HfTaSSe3 [P3m1], neutral Ta interstitial, 24-atom cell, from the pure elements by MS0 (remark: doubtful: it includes the strain energy of another functional's geometry) → formation energy 0.4 eV
LaGaGe [P3m1], neutral Ge vacancy, 24-atom cell, from the pure elements by vdW-DF3-opt2 → formation energy 1.6 eV
ordered Hf0.75Ti0.25N [Cmmm], neutral nitrogen vacancy (next to 5 Hf and 1 Ti), vs. pure elements, 32 atoms/cell by PET-OMat-S (machine-learned potential) → formation energy 3.4 eV
Pb3Cd3S4Se2 [Cm], neutral cadmium vacancy (next to 4 S), vs. pure elements, 36 atoms/cell by r²SCAN → formation energy 2.3 eV
Pt3ZrTeSe7 [P3m1], neutral zirconium interstitial, vs. pure elements, 36 atoms/cell by r²SCAN+D3(BJ) → formation energy -1.6 eV
H3OBr, neutral oxygen vacancy in a sheet, vs. pure elements, 35 atoms/cell by PBEsol → formation energy 4.7 eV
InBr [Cmcm], neutral bromine vacancy, Br-rich environment, 24 atoms per supercell by PBEsol → formation energy 2.8 eV
Sn6Ge5Si [P3m1], neutral germanium vacancy (site 2 of 5), vs. pure elements, 36 atoms/cell by PBEsol → formation energy 0.0 eV
ZnSb2Te [R3m], neutral zinc-on-tellurium antisite, vs. pure elements, 28 atoms/cell by HSE06+D3(BJ) (remark: doubtful: it includes the strain energy of another functional's geometry) → formation energy 3.3 eV
frankdicksonite (BaF2), neutral interstitial hydrogen atom, Ba-rich environment, 24 atoms per supercell by r²SCAN → formation energy 2.2 eV
Mg3AgZn8 [P3m1], neutral magnesium vacancy (next to 4 Mg and 12 Zn), vs. pure elements, 36 atoms/cell by HSE06 (remark: doubtful: it includes the strain energy of another functional's geometry) → formation energy 1.1 eV
Sn5Ge8C [Cm], neutral germanium vacancy (site 3 of 8), vs. pure elements, 42 atoms/cell by PBEsol (remark: doubtful) → formation energy 0.6 eV
Ti3HfCN3 [Pm-3m], neutral nitrogen vacancy, vs. pure elements, 32 atoms/cell by r²SCAN+SOC → formation energy 3.3 eV
ordered In0.75Ga0.25N [Cm], neutral nitrogen vacancy (site 3 of 8), vs. pure elements, 32 atoms/cell by r²SCAN+D3(BJ)-ATM → formation energy 2.1 eV
Al6N2P3As [Cm], neutral P vacancy (site 2 of 3), 36-atom cell, from the pure elements by optPBE-vdW (remark: doubtful: it includes the strain energy of another functional's geometry) → formation energy 2.9 eV
GaAl3As2Sb2 [P-4m2], neutral aluminum-on-arsenic antisite, vs. pure elements, 32 atoms/cell by r²SCAN → formation energy 3.6 eV
Hf4ZnAlN2 [P-6m2], neutral N vacancy, 32-atom cell, from the pure elements by HSE06 (remark: doubtful: it includes the strain energy of another functional's geometry) → formation energy 4.6 eV
MgCd2Zn4Te7 [R3m], neutral interstitial oxygen atom, vs. pure elements, 42 atoms/cell by r²SCAN+rVV10 (remark: doubtful: it includes the strain energy of another functional's geometry) → formation energy -0.6 eV
La2Ni3IrSn4 [P-4m2], neutral lanthanum vacancy, vs. pure elements, 30 atoms/cell by BEEF-vdW (remark: doubtful: it includes the strain energy of another functional's geometry) → formation energy 3.8 eV
InGa3Al2As6 [P1], neutral arsenic vacancy (site 3 of 6), vs. pure elements, 24 atoms/cell by vdW-DF2 (remark: doubtful: it includes the strain energy of another functional's geometry) → formation energy 2.2 eV
MgLaRu2Ge2 [P4mm], neutral Ge-on-Ru antisite, 24-atom cell, from the pure elements by PET-OMat-S (machine-learned potential) → formation energy 1.6 eV
GaAlS3 [Pnma], neutral interstitial lithium atom, vs. pure elements, 40 atoms/cell by r²SCAN → formation energy -0.3 eV
Cs4NiAs2 [R-3m], neutral Cs vacancy (4-fold site), 28-atom cell, from the pure elements by WC → formation energy 1.8 eV
In2GaP2As [Cm], neutral indium vacancy (site 1 of 4), vs. pure elements, 36 atoms/cell by PBEsol (remark: doubtful: it relaxed to a cell whose proportions differ from the given one's by over 8%) → formation energy 4.0 eV